Within r2SCAN+rVV10 shifted to the HSE06 gap, monoclinic C₁₀H₁₂BrNO₃ (P2₁, monoclinic) is found to have a refractive index n along [010] at λ = 589 nm of 1.58, a refractive index at 29° from [001] at a wavelength of 589 nm of 1.74 and a refractive index at 589 nm in a direction 36° from the a axis of 1.87.

trigonal Ba₃PbTa₂O₉ (P-3m1, trigonal) was studied in r2SCAN shifted to the HSE06 gap, where its ordinary-ray index of refraction at a wavelength of 589 nm equals 2.18 and its n (E ∥ c, λ = 589 nm) equals 2.15.

hexagonal K₂Pb₃(CO₃)₃F₂ (P6₃/mmc, hexagonal) was studied in r2SCAN+rVV10 shifted to the HSE06 gap, where its ordinary-ray index of refraction at a wavelength of 589 nm equals 1.94 and its n (E ∥ c, λ = 589 nm) equals 1.76.

C13H10BrNO (P21) was studied in r2SCAN+rVV10 shifted to the HSE06 gap, where its refractive index at 589 nm in a direction 14° from the a axis equals 1.69, its refractive index n along [010] at λ = 589 nm equals 1.96 and its refractive index at 20° from [001] at a wavelength of 589 nm equals 2.49.

monoclinic MgCr₃O(PO₄)₃ (P2₁/m, monoclinic) was studied in r2SCAN+U shifted to the HSE06 gap, where its refractive index at 3° from [001] at a wavelength of 589 nm equals 1.78, its refractive index at 589 nm nearly normal to the bc plane equals 1.81 and its refractive index n along [010] at λ = 589 nm equals 1.82.

monoclinic K₄CrO₄(NO₃)₂ (P2₁/c, monoclinic) was studied in r2SCAN shifted to the HSE06 gap, where its refractive index at 589 nm in a direction 7° from the a axis equals 1.67, its refractive index n along [010] at λ = 589 nm equals 1.72 and its refractive index at 589 nm approximately along c* equals 1.74.

rhombohedral Ba₃YIrO₆ (R-3c, rhombohedral) was studied in r2SCAN shifted to the HSE06 gap, where its ordinary-ray index of refraction at a wavelength of 589 nm equals 2.16 and its n (E ∥ c, λ = 589 nm) equals 2.30.

Within r2SCAN+rVV10 shifted to the HSE06 gap, rhombohedral NdBrF₂ (R-3m, rhombohedral) is found to have an ordinary-ray index of refraction at a wavelength of 589 nm of 1.84 and a n (E ∥ c, λ = 589 nm) of 1.83.

perovskite samarium chromite was studied in r2SCAN+U shifted to the HSE06 gap, where its refractive index na at 589 nm equals 2.18, its refractive index n along [010] at λ = 589 nm equals 2.15 and its n (E ∥ c, λ = 589 nm) equals 2.17.

Nb4Pt5Ge5 (I-4) was studied in r2SCAN shifted to the HSE06 gap, where its ordinary-ray index of refraction at a wavelength of 589 nm equals 5.95 and its n (E ∥ c, λ = 589 nm) equals 5.83.

Within r2SCAN+rVV10 shifted to the HSE06 gap, monoclinic Sn₄GeS₆ (Cc, monoclinic) is found to have a refractive index at 53° from [001] at a wavelength of 589 nm of 3.16, a refractive index n along [010] at λ = 589 nm of 3.17 and a refractive index at 589 nm in a direction 18° from the a axis of 3.72.

Within r2SCAN+U+rVV10 shifted to the HSE06 gap, monoclinic CoC₄O₄·4H₂O (C2/c, monoclinic) is found to have a refractive index at 589 nm normal to the ab plane of 1.52, a refractive index na at 589 nm of 1.90 and a refractive index n along [010] at λ = 589 nm of 1.95.

orthorhombic Ba₂PaO₃N (Immm, orthorhombic) was studied in r2SCAN shifted to the HSE06 gap, where its refractive index na at 589 nm equals 2.28, its refractive index n along [010] at λ = 589 nm equals 2.09 and its n (E ∥ c, λ = 589 nm) equals 2.14.

triclinic CoSiF₆·6H₂O (P-1, triclinic) was studied in r2SCAN+U+rVV10 shifted to the HSE06 gap, where its index of refraction at 42° to the b-axis for a wavelength of 589 nm equals 1.42, its refractive index at 32° from [001] at a wavelength of 589 nm equals 1.43 and its index of refraction at 57° to the b-axis for a wavelength of 589 nm equals 1.44.

Within r2SCAN shifted to the HSE06 gap, monoclinic Li₂EuGeSe₂S₂ (C2, monoclinic) is found to have a refractive index at 589 nm in a direction 20° from the a axis of 2.47, a refractive index n along [010] at λ = 589 nm of 2.52 and a refractive index at 20° from [001] at a wavelength of 589 nm of 2.52.

Within r2SCAN+rVV10 shifted to the HSE06 gap, C26H36B10O8 (P-1) is found to have a refractive index at 589 nm in a direction 26° from the a axis of 1.62, an index of refraction at 35° to the b-axis for a wavelength of 589 nm of 1.87 and a refractive index at 24° from [001] at a wavelength of 589 nm of 1.89.